Calculated properties

| Crystal | Space group | Functional | Result |
|---|---|---|---|
| Cd4ZnSe5 | R3m | r²SCAN | electronic permittivity by r2SCAN 6.58 |
| NbVO4 | P21/c | r2SCAN+U | magnetic moment 0.00 μB per atom |